Formula & Symmetry & Method & DOS within ~0.2 eV of EF [states/eV per atom] \\
\hline
Sn₄CSi₃ & Amm2 & DFT (r2SCAN) & 0.081 \\